DD-r2SCAN run on ferroelectric orthorhombic hafnium oxide, nitrogen at the oxygen position neighboring nitrogen at the oxygen position, lowest formation energy configuration for each q (remark: the supercell may bias an open shell's anisotropy; not checked against measurements) finished: biaxial strain coefficient of the formation energy ((001) plane, tensile strain positive) in charge state +3, Fermi energy at the valence-band maximum = -256 meV/%, linear coefficient of E_f(ε) for uniaxial stress in the [100] direction, ε > 0 in tension, charge state +3, εF at the VBM = -133 meV/%
r2SCAN meta-GGA run on reconstructed OH-terminated amorphous InGaZnO4 surface with 5.2 HF/nm² added, recoil ejection of ZnF from the surface, Zn at z_top − 3.80 Å (z_top = highest atom), ZnF kicked as one unit along the outward normal with its shared ligands, bonded to the surface via 3 Zn-O, 1 Zn-F and 1 F-Zn, A = 1.16 nm², T = 0 K (remark: not checked against measurements; a learned potential made the glass) finished: E_removal (neutral ZnF to infinite separation, unrelaxed) = 8.51 eV
PBEsol ΔSCF on r2SCAN+rVV10 geometries run on α-cristobalite SiO2(101) surface with 2.4 OSi(CH3)3 and 2.4 OH groups per nm², surface O atom (bonded to H and Si, and to Si of the adsorbate; 3.2 Å below the adsorbate-free surface's top heavy atom) beside intact adsorbed SiF2, surface concentration Γ = 0.61 nm⁻² (remark: its lab check passed, but had no case like this; one of several forms of this termination; at best metastable, as a reacted form is lower) finished: binding energy Eb of the oxygen 1s level with respect to the vacuum level of the surface without adsorbates (calibrated to one measured line) = 538.83 eV, EB(O 1s) − EB(substrate O 1s) = 1.61 eV
HSE06 hybrid DFT run on aluminum nitride (AlN), boron at the aluminum position neighboring zirconium at the aluminum position, lowest formation energy configuration for each q (remark: not checked against measurements) finished: thermodynamic transition level ε(+1/0) relative to the valence band maximum at a hydrostatic volumetric strain of -1.5% = 4.350 eV, thermodynamic transition level ε(+1/0) relative to the valence band maximum at a hydrostatic volumetric strain of +1.5% = 4.312 eV, defect level E(+1/0) − Ev, (001) biaxial strain of -2% = 4.610 eV, defect level E(+1/0) − Ev, (001) biaxial strain of +2% = 4.071 eV, ε(+1/0) − E_VBM for the lowest-energy orientation under [100] uniaxial stress at -1% strain = 4.372 eV, ε(+1/0) − E_VBM for the lowest-energy orientation under [100] uniaxial stress at +1% strain = 4.263 eV
RPBE//rev-vdW-DF2 run on adsorbed Ti(CH3) on the aluminum-terminated (110) surface of Al3Ti already bearing 5.7 Al(CH3) per square nanometer, simulation cell of 1.4 nm² in the surface plane (remark: the same calculation in rev-vdW-DF2 missed its lab check on clean surfaces; the layer has a lower arrangement that the search missed; the search may have missed a lower arrangement of the layer) finished: ΔEf (vs. Ti(s), CH4(g), H2(g)) = 0.82 eV, ΔE_ads relative to the clean surface (positive = weaker adsorption) = -0.15 eV
TASK on r2SCAN geometries run on F-43m InSb containing 4.5×10²⁰ cm⁻³ of S_Sb defects (3.12% of Sb sites), without spin-orbit coupling, r2SCAN+rVV10 cell size and shape kept as before doping, periodically spaced neutral dopants (remark: not checked against measurements; the sampled k-points may miss some valleys) finished: EF relative to the CB edge (undoped host, equal number of excess electrons, jellium countercharge) = 0.991 eV
HSE06//r2SCAN+rVV10 run on (001) surface of hydroxylated monoclinic ZrO2, 7.5 bridging OH groups per nm², following adsorption of 7.5 HF per nm², removal of one surface atom as H2O(g), lateral cell area of 1.07 nm² (remark: not checked against measurements; a rebuilt layer, which a real surface needn't reach; an upper bound) finished: lowest removal energy found among the sites, with any ligands supplied by the surface = 0.66 eV
r2SCAN on HSE06 geometries run on β-gallium oxide (#12), nitrogen at the oxygen position neighboring zinc at the gallium position, charge +3, spin 1/2, on the Ga site with 4 O at a mean 1.84 Å and the O site with 3 Ga at a mean 1.91 Å, about Cs symmetry, nucleus: O with 1 Zn at 1.92 Å and 3 Ga at 1.94 to 2.00 Å, 2.6 Å from the atom with the most spin (remark: in a test radical the isotropic part was over 25% off the all-electron value) finished: isotropic ¹⁷O hyperfine constant A_iso = -3.57 MHz, anisotropic part b of the ¹⁷O hyperfine interaction (A∥ = a_iso + 2b) = -4.73 MHz